Relaxed structures from a DFT study of Ge on Al's site at the threading edge (a-type) dislocation in AlN (P63mc)

They can include metastable forms and reference structures, such as a clean host or a free molecule. Learned potentials proposed many of the starting structures, and made any amorphous part.

The defect in the dipole's cell (Al339GeN340, net moment 1 μB), relaxed in r2SCAN:
680
Lattice="26.4386 0 -0.0002 1.6211 26.9622 -0.0001 0 0 9.9566" pbc="T T T"
Al 27.56 22.161 0.005
Al 25.672 24.633 0.004
Ge 24.361 21.872 0.05
N 6.077 8.885 1.842
N 8.926 9.111 1.821
N 22.105 16.185 1.831
N 20.711 18.916 1.829
N 19.001 0.123 1.9
N 15.714 0.248 1.9
N 22.256 0.152 1.903
N 25.583 0.323 1.898
N 12.392 0.446 1.898
N 2.457 0.491 1.897
N 5.772 0.657 1.901
N 9.067 0.69 1.905
N 17.419 2.83 1.897
N 20.629 2.794 1.895
N 23.856 2.848 1.897
N 0.696 2.994 1.896
N 14.163 2.966 1.901
N 4.005 3.172 1.899
N 10.838 3.188 1.894
N 7.377 3.385 1.909
N 19.074 5.482 1.891
N 22.22 5.48 1.89
N 15.935 5.568 1.893
N 25.388 5.562 1.892
N 2.151 5.726 1.895
N 12.783 5.737 1.885
N 5.381 5.962 1.902
N 8.547 6.447 1.889
N 17.612 8.227 1.883
N 20.653 8.168 1.882
N 23.702 8.21 1.882
N 26.727 8.35 1.881
N 14.606 8.375 1.885
N 3.247 8.573 1.876
N 11.65 8.56 1.879
N 19.163 10.897 1.873
N 22.148 10.882 1.872
N 16.21 11.049 1.878
N 25.119 11.004 1.875
N 1.601 11.237 1.878
N 13.287 11.253 1.879
N 4.499 11.485 1.867
N 10.445 11.589 1.862
N 7.424 11.678 1.853
N 20.649 13.553 1.86
N 23.603 13.634 1.864
N 17.725 13.71 1.871
N 14.821 13.943 1.878
N 26.493 13.916 1.878
N 2.979 14.127 1.874
N 11.928 14.194 1.873
N 5.928 14.297 1.869
N 8.941 14.315 1.869
N 19.22 16.333 1.855
N 16.348 16.621 1.876
N 24.941 16.599 1.879
N 1.451 16.781 1.876
N 13.432 16.841 1.877
N 4.419 16.939 1.876
N 7.434 17.005 1.876
N 10.453 16.973 1.877
N 17.958 19.274 1.869
N 23.265 19.259 1.878
N 26.273 19.416 1.872
N 15.03 19.487 1.878
N 2.842 19.567 1.882
N 12.023 19.623 1.881
N 5.899 19.666 1.883
N 8.969 19.685 1.882
N 20.303 21.741 1.903
N 16.988 22.02 1.894
N 24.463 22.013 1.862
N 27.551 22.137 1.895
N 13.771 22.217 1.891
N 4.272 22.272 1.89
N 7.437 22.345 1.89
N 10.597 22.326 1.89
N 22.261 24.371 1.908
N 18.899 24.49 1.904
N 25.663 24.637 1.903
N 15.562 24.718 1.897
N 2.529 24.798 1.897
N 5.798 24.941 1.896
N 12.273 24.921 1.897
N 9.04 25.001 1.897
Al 22.106 17.899 2.439
Al 21.646 20.424 2.448
Al 19.018 1.937 2.476
Al 15.767 2.049 2.478
Al 22.247 1.963 2.477
Al 25.528 2.111 2.478
Al 12.477 2.222 2.485
Al 2.389 2.279 2.478
Al 5.726 2.464 2.476
Al 9.072 2.518 2.479
Al 17.484 4.632 2.48
Al 20.644 4.595 2.478
Al 23.82 4.647 2.478
Al 0.592 4.783 2.479
Al 14.328 4.758 2.486
Al 3.834 4.962 2.477
Al 7.168 5.212 2.471
Al 19.115 7.278 2.48
Al 22.189 7.276 2.479
Al 16.062 7.366 2.484
Al 25.259 7.357 2.481
Al 1.855 7.513 2.482
Al 13.049 7.527 2.492
Al 4.807 7.724 2.479
Al 10.049 7.811 2.491
Al 7.577 8.057 2.455
Al 17.646 10.018 2.48
Al 20.652 9.956 2.477
Al 23.667 10 2.478
Al 26.648 10.145 2.479
Al 14.683 10.174 2.481
Al 3.137 10.37 2.475
Al 11.745 10.387 2.473
Al 6.023 10.64 2.472
Al 8.91 10.796 2.47
Al 19.151 12.673 2.475
Al 22.147 12.657 2.473
Al 16.209 12.841 2.477
Al 25.12 12.789 2.476
Al 1.584 13.039 2.475
Al 13.295 13.061 2.475
Al 4.501 13.261 2.476
Al 10.407 13.344 2.479
Al 7.436 13.42 2.478
Al 20.632 15.307 2.468
Al 23.623 15.4 2.471
Al 17.711 15.49 2.473
Al 14.823 15.745 2.475
Al 26.477 15.722 2.473
Al 2.978 15.912 2.477
Al 11.909 15.972 2.479
Al 5.941 16.064 2.478
Al 8.936 16.084 2.479
Al 19.248 18.094 2.463
Al 16.427 18.42 2.474
Al 24.821 18.426 2.463
Al 1.378 18.565 2.477
Al 13.489 18.629 2.477
Al 4.394 18.718 2.477
Al 7.438 18.784 2.477
Al 10.481 18.754 2.477
Al 18.512 21.004 2.457
Al 26.015 21.178 2.459
Al 2.728 21.346 2.475
Al 15.314 21.258 2.467
Al 5.871 21.45 2.475
Al 12.152 21.406 2.472
Al 9.01 21.47 2.475
Al 20.531 23.546 2.469
Al 24.035 23.698 2.456
Al 17.165 23.799 2.471
Al 27.364 23.912 2.474
Al 13.87 24.004 2.472
Al 4.197 24.056 2.475
Al 7.43 24.136 2.475
Al 10.637 24.117 2.474
Al 22.251 26.216 2.473
Al 18.952 26.301 2.474
Al 25.583 26.413 2.475
Al 15.633 26.506 2.476
Al 2.461 26.581 2.477
Al 5.767 26.735 2.475
Al 12.304 26.722 2.475
Al 9.044 26.806 2.474
Al 11.307 4.836 2.581
N 7.528 8.023 4.317
N 6.021 10.623 4.345
N 8.901 10.774 4.324
N 20.625 15.28 4.341
N 23.645 15.366 4.348
N 22.119 17.846 4.302
N 19.257 18.076 4.33
N 19.018 1.952 4.387
N 22.25 1.981 4.386
N 15.764 2.072 4.387
N 25.527 2.135 4.384
N 2.386 2.305 4.386
N 12.464 2.262 4.391
N 5.726 2.491 4.394
N 9.076 2.548 4.4
N 17.485 4.639 4.381
N 20.645 4.603 4.38
N 23.819 4.659 4.38
N 0.585 4.796 4.38
N 14.318 4.774 4.383
N 11.177 4.949 4.359
N 3.82 4.973 4.383
N 7.152 5.216 4.391
N 19.115 7.274 4.373
N 22.188 7.273 4.372
N 16.065 7.356 4.373
N 25.253 7.352 4.371
N 1.837 7.499 4.367
N 13.063 7.509 4.37
N 4.771 7.697 4.359
N 10.08 7.725 4.366
N 20.65 9.945 4.365
N 17.638 10.003 4.367
N 23.671 9.987 4.365
N 26.656 10.126 4.366
N 14.676 10.155 4.369
N 3.142 10.347 4.364
N 11.737 10.356 4.37
N 22.151 12.641 4.357
N 19.14 12.655 4.358
N 16.194 12.82 4.364
N 25.139 12.764 4.361
N 1.599 13.015 4.366
N 13.278 13.036 4.369
N 4.512 13.244 4.36
N 10.392 13.323 4.355
N 7.439 13.405 4.35
N 17.699 15.471 4.356
N 14.81 15.722 4.367
N 26.493 15.696 4.365
N 2.988 15.897 4.366
N 11.898 15.954 4.365
N 5.947 16.054 4.362
N 8.933 16.074 4.362
N 16.434 18.4 4.365
N 24.842 18.386 4.361
N 1.377 18.559 4.371
N 13.49 18.616 4.37
N 4.395 18.714 4.371
N 10.481 18.748 4.37
N 7.439 18.782 4.37
N 21.704 20.513 4.377
N 18.539 21.014 4.388
N 25.996 21.183 4.363
N 15.326 21.263 4.384
N 2.716 21.354 4.381
N 12.157 21.411 4.38
N 5.867 21.458 4.379
N 9.011 21.476 4.378
N 20.542 23.576 4.397
N 24.02 23.719 4.371
N 17.171 23.823 4.388
N 27.355 23.933 4.39
N 13.871 24.025 4.386
N 4.194 24.076 4.386
N 10.637 24.133 4.384
N 7.43 24.153 4.384
N 22.254 26.234 4.394
N 18.951 26.327 4.39
N 25.579 26.441 4.387
N 15.629 26.536 4.388
N 2.459 26.609 4.387
N 12.302 26.748 4.39
N 5.768 26.76 4.388
N 9.045 26.828 4.389
Al 12.758 5.738 4.947
Al 5.356 5.971 4.945
Al 8.509 6.518 4.929
Al 8.908 9.062 4.939
Al 20.766 18.892 4.937
Al 18.998 0.147 4.964
Al 22.259 0.182 4.965
Al 15.71 0.275 4.963
Al 25.584 0.353 4.969
Al 2.458 0.52 4.966
Al 12.39 0.478 4.963
Al 5.772 0.68 4.963
Al 9.064 0.709 4.962
Al 17.419 2.847 4.964
Al 20.631 2.811 4.964
Al 23.858 2.871 4.963
Al 0.693 3.018 4.963
Al 14.163 2.988 4.959
Al 3.999 3.196 4.961
Al 10.838 3.247 4.953
Al 7.371 3.407 4.958
Al 19.076 5.489 4.964
Al 22.219 5.489 4.964
Al 15.937 5.572 4.962
Al 25.384 5.573 4.961
Al 2.138 5.734 4.957
Al 17.611 8.221 4.967
Al 20.652 8.166 4.966
Al 23.701 8.207 4.966
Al 26.724 8.341 4.965
Al 14.605 8.364 4.968
Al 11.637 8.531 4.962
Al 3.238 8.554 4.964
Al 6.068 8.863 4.952
Al 19.157 10.886 4.967
Al 22.151 10.872 4.967
Al 16.199 11.033 4.967
Al 25.128 10.988 4.967
Al 1.611 11.216 4.964
Al 13.273 11.23 4.965
Al 4.508 11.466 4.962
Al 10.421 11.557 4.963
Al 7.428 11.654 4.96
Al 20.645 13.537 4.965
Al 23.617 13.613 4.966
Al 17.713 13.694 4.965
Al 14.805 13.919 4.965
Al 26.509 13.892 4.962
Al 2.992 14.108 4.966
Al 11.908 14.17 4.967
Al 5.938 14.28 4.965
Al 8.936 14.3 4.964
Al 22.111 16.163 4.958
Al 19.223 16.319 4.96
Al 16.342 16.598 4.964
Al 24.949 16.561 4.959
Al 1.457 16.763 4.968
Al 13.423 16.821 4.968
Al 4.426 16.926 4.969
Al 7.436 16.996 4.967
Al 10.448 16.96 4.968
Al 23.241 19.135 4.987
Al 17.994 19.247 4.968
Al 26.253 19.396 4.978
Al 15.047 19.469 4.97
Al 2.838 19.56 4.973
Al 12.03 19.616 4.969
Al 5.9 19.663 4.969
Al 8.972 19.683 4.969
Al 20.322 21.746 4.956
Al 17.002 22.028 4.963
Al 27.541 22.149 4.974
Al 13.778 22.224 4.966
Al 4.267 22.282 4.971
Al 10.6 22.333 4.966
Al 7.437 22.353 4.967
Al 22.25 24.405 4.966
Al 18.897 24.516 4.964
Al 15.563 24.741 4.965
Al 25.668 24.672 4.977
Al 2.529 24.824 4.971
Al 12.272 24.938 4.964
Al 5.799 24.961 4.967
Al 9.04 25.017 4.965
Al 24.515 22.078 5.057
N 6.077 8.885 6.82
N 8.926 9.111 6.8
N 4.499 11.485 6.845
N 10.445 11.589 6.84
N 7.424 11.678 6.831
N 20.649 13.553 6.839
N 23.603 13.633 6.843
N 17.725 13.71 6.849
N 5.929 14.297 6.847
N 8.941 14.315 6.848
N 22.105 16.186 6.813
N 19.221 16.334 6.833
N 20.715 18.914 6.792
N 17.959 19.275 6.849
N 24.404 21.966 6.83
N 19.002 0.122 6.881
N 15.714 0.249 6.879
N 22.257 0.152 6.88
N 25.579 0.319 6.879
N 12.392 0.446 6.876
N 2.456 0.49 6.876
N 5.771 0.656 6.879
N 9.067 0.69 6.883
N 17.419 2.83 6.876
N 20.63 2.794 6.874
N 23.855 2.848 6.875
N 0.695 2.992 6.875
N 14.163 2.966 6.879
N 4.004 3.172 6.877
N 10.838 3.188 6.872
N 7.377 3.385 6.887
N 19.074 5.482 6.869
N 22.22 5.48 6.869
N 15.935 5.568 6.871
N 25.388 5.562 6.871
N 2.151 5.725 6.874
N 12.783 5.737 6.863
N 5.381 5.962 6.88
N 8.546 6.447 6.867
N 17.613 8.227 6.861
N 20.653 8.168 6.86
N 23.702 8.21 6.86
N 26.727 8.35 6.86
N 14.606 8.375 6.863
N 3.247 8.572 6.854
N 11.65 8.56 6.857
N 19.163 10.897 6.852
N 22.148 10.882 6.851
N 16.21 11.049 6.856
N 25.119 11.003 6.853
N 1.601 11.237 6.856
N 13.287 11.253 6.858
N 14.821 13.943 6.857
N 26.494 13.915 6.856
N 2.979 14.127 6.852
N 11.928 14.194 6.852
N 16.348 16.621 6.854
N 24.945 16.592 6.855
N 1.452 16.78 6.854
N 13.432 16.841 6.855
N 4.419 16.939 6.855
N 7.434 17.005 6.854
N 10.453 16.973 6.855
N 23.271 19.231 6.86
N 26.272 19.412 6.853
N 15.03 19.486 6.856
N 2.841 19.567 6.86
N 12.023 19.623 6.859
N 5.899 19.666 6.861
N 8.969 19.685 6.86
N 20.297 21.745 6.871
N 16.987 22.021 6.868
N 27.537 22.131 6.864
N 13.771 22.217 6.868
N 4.268 22.271 6.868
N 7.435 22.345 6.868
N 10.597 22.326 6.868
N 22.262 24.369 6.891
N 18.898 24.49 6.882
N 25.653 24.626 6.883
N 15.561 24.718 6.875
N 2.526 24.796 6.875
N 5.797 24.94 6.874
N 12.273 24.921 6.875
N 9.039 25.001 6.875
Al 7.168 5.211 7.45
Al 7.577 8.057 7.433
Al 6.023 10.64 7.45
Al 8.91 10.796 7.448
Al 20.631 15.307 7.448
Al 22.101 17.898 7.436
Al 19.252 18.097 7.441
Al 21.629 20.431 7.424
Al 18.508 21.007 7.435
Al 25.98 21.181 7.423
Al 15.313 21.258 7.445
Al 20.53 23.545 7.446
Al 24.026 23.647 7.434
Al 17.164 23.799 7.448
Al 27.36 23.905 7.449
Al 13.869 24.004 7.45
Al 22.254 26.21 7.45
Al 19.019 1.936 7.455
Al 15.767 2.049 7.457
Al 22.248 1.961 7.455
Al 25.526 2.108 7.457
Al 12.477 2.222 7.463
Al 2.388 2.278 7.456
Al 5.726 2.464 7.454
Al 9.072 2.518 7.457
Al 17.484 4.631 7.458
Al 20.645 4.594 7.457
Al 23.82 4.647 7.457
Al 0.591 4.782 7.457
Al 14.328 4.758 7.465
Al 3.833 4.961 7.455
Al 19.115 7.278 7.459
Al 22.189 7.275 7.458
Al 16.062 7.366 7.462
Al 25.259 7.357 7.459
Al 1.855 7.513 7.461
Al 13.049 7.527 7.47
Al 4.807 7.724 7.457
Al 10.049 7.811 7.47
Al 17.646 10.018 7.458
Al 20.652 9.956 7.456
Al 23.667 9.999 7.456
Al 26.648 10.145 7.457
Al 14.683 10.174 7.459
Al 3.137 10.369 7.454
Al 11.745 10.387 7.451
Al 19.151 12.673 7.454
Al 22.147 12.657 7.452
Al 16.209 12.842 7.455
Al 25.12 12.788 7.455
Al 1.585 13.038 7.454
Al 13.295 13.061 7.453
Al 4.501 13.261 7.454
Al 10.407 13.344 7.457
Al 7.436 13.42 7.456
Al 23.624 15.399 7.451
Al 17.711 15.491 7.451
Al 14.823 15.745 7.454
Al 26.479 15.719 7.454
Al 2.978 15.911 7.455
Al 11.909 15.972 7.457
Al 5.941 16.064 7.457
Al 8.936 16.084 7.457
Al 16.427 18.42 7.453
Al 24.83 18.415 7.455
Al 1.378 18.565 7.453
Al 13.489 18.629 7.455
Al 4.394 18.718 7.456
Al 7.438 18.784 7.455
Al 10.481 18.754 7.455
Al 2.718 21.347 7.451
Al 5.869 21.45 7.453
Al 12.151 21.406 7.45
Al 9.009 21.47 7.453
Al 4.196 24.055 7.453
Al 7.429 24.136 7.453
Al 10.637 24.117 7.452
Al 18.952 26.301 7.452
Al 25.577 26.402 7.458
Al 15.633 26.506 7.454
Al 2.459 26.579 7.455
Al 5.766 26.734 7.453
Al 12.304 26.722 7.453
Al 9.044 26.806 7.452
Al 11.307 4.836 7.559
N 11.177 4.95 9.338
N 22.188 7.273 9.35
N 25.253 7.352 9.349
N 1.837 7.498 9.345
N 13.063 7.509 9.348
N 4.77 7.697 9.338
N 10.08 7.725 9.344
N 7.528 8.023 9.295
N 20.651 9.946 9.344
N 17.639 10.003 9.345
N 23.671 9.988 9.344
N 26.656 10.126 9.344
N 14.676 10.154 9.347
N 3.141 10.347 9.343
N 11.737 10.356 9.348
N 6.021 10.623 9.323
N 8.901 10.774 9.302
N 22.151 12.642 9.336
N 19.142 12.657 9.337
N 16.194 12.82 9.342
N 25.138 12.765 9.339
N 1.599 13.016 9.345
N 13.278 13.036 9.347
N 4.513 13.244 9.338
N 10.392 13.323 9.333
N 7.439 13.405 9.328
N 20.63 15.288 9.32
N 23.647 15.369 9.327
N 17.699 15.47 9.334
N 14.81 15.722 9.346
N 26.491 15.698 9.346
N 2.99 15.896 9.344
N 11.898 15.954 9.343
N 5.948 16.054 9.341
N 8.933 16.073 9.34
N 22.143 17.871 9.296
N 19.256 18.072 9.309
N 16.432 18.399 9.343
N 24.851 18.391 9.345
N 1.388 18.556 9.347
N 13.489 18.616 9.348
N 4.399 18.714 9.35
N 10.481 18.748 9.349
N 7.44 18.782 9.349
N 21.592 20.496 9.334
N 26.055 21.19 9.342
N 19.02 1.949 9.365
N 22.251 1.974 9.365
N 15.764 2.072 9.366
N 25.523 2.128 9.363
N 2.386 2.305 9.364
N 12.463 2.263 9.369
N 5.726 2.491 9.372
N 9.076 2.548 9.378
N 17.486 4.638 9.359
N 20.646 4.601 9.358
N 23.819 4.657 9.358
N 0.584 4.794 9.358
N 14.319 4.774 9.361
N 3.82 4.973 9.361
N 7.152 5.216 9.369
N 19.116 7.273 9.351
N 16.065 7.356 9.352
N 18.512 21.019 9.366
N 15.319 21.263 9.361
N 2.724 21.355 9.359
N 12.155 21.411 9.358
N 5.871 21.458 9.357
N 9.011 21.476 9.357
N 20.53 23.57 9.377
N 24.023 23.667 9.373
N 17.166 23.824 9.366
N 27.366 23.933 9.367
N 13.869 24.025 9.364
N 4.197 24.077 9.364
N 10.637 24.133 9.362
N 7.43 24.153 9.363
N 22.259 26.22 9.372
N 18.951 26.326 9.369
N 25.573 26.415 9.369
N 15.629 26.537 9.366
N 2.46 26.61 9.365
N 12.301 26.749 9.369
N 5.768 26.761 9.367
N 9.045 26.828 9.368
Al 18.999 0.142 9.94
Al 22.262 0.172 9.944
Al 15.71 0.275 9.942
Al 25.58 0.344 9.945
Al 2.458 0.521 9.944
Al 12.39 0.479 9.941
Al 5.772 0.681 9.941
Al 9.064 0.71 9.94
Al 17.42 2.846 9.942
Al 20.633 2.809 9.943
Al 23.857 2.868 9.942
Al 0.692 3.015 9.941
Al 14.163 2.988 9.937
Al 3.999 3.196 9.939
Al 10.838 3.247 9.931
Al 7.371 3.407 9.936
Al 19.077 5.488 9.943
Al 22.22 5.489 9.942
Al 15.937 5.572 9.94
Al 25.383 5.572 9.939
Al 2.137 5.733 9.935
Al 12.758 5.738 9.925
Al 5.356 5.971 9.924
Al 8.509 6.518 9.908
Al 17.611 8.221 9.945
Al 20.652 8.166 9.944
Al 23.701 8.207 9.944
Al 26.724 8.341 9.944
Al 14.606 8.364 9.947
Al 11.637 8.531 9.94
Al 3.238 8.553 9.942
Al 6.068 8.863 9.931
Al 8.908 9.062 9.918
Al 19.157 10.887 9.945
Al 22.151 10.873 9.945
Al 16.199 11.033 9.945
Al 25.128 10.989 9.945
Al 1.611 11.217 9.942
Al 13.273 11.23 9.944
Al 4.508 11.466 9.941
Al 10.421 11.557 9.941
Al 7.428 11.653 9.938
Al 20.648 13.542 9.943
Al 23.616 13.617 9.944
Al 17.713 13.693 9.943
Al 14.805 13.919 9.943
Al 26.508 13.894 9.941
Al 2.993 14.107 9.944
Al 11.908 14.17 9.945
Al 5.938 14.28 9.943
Al 8.936 14.3 9.942
Al 22.118 16.18 9.932
Al 19.222 16.318 9.938
Al 16.342 16.598 9.942
Al 24.946 16.573 9.937
Al 1.459 16.761 9.946
Al 13.423 16.821 9.946
Al 4.427 16.926 9.947
Al 7.436 16.996 9.945
Al 10.448 16.96 9.946
Al 20.764 18.885 9.925
Al 17.991 19.247 9.944
Al 23.253 19.245 9.933
Al 15.045 19.47 9.948
Al 12.029 19.616 9.948
Al 5.902 19.664 9.948
Al 8.972 19.683 9.947
Al 20.285 21.737 9.934
Al 16.99 22.03 9.943
Al 13.775 22.225 9.945
Al 4.273 22.283 9.948
Al 10.6 22.333 9.945
Al 7.438 22.354 9.946
Al 22.233 24.392 9.947
Al 18.892 24.516 9.942
Al 15.561 24.742 9.943
Al 2.532 24.827 9.948
Al 12.271 24.939 9.943
Al 5.8 24.962 9.945
Al 9.04 25.017 9.943
Al 26.268 19.389 9.951
Al 2.843 19.561 9.95
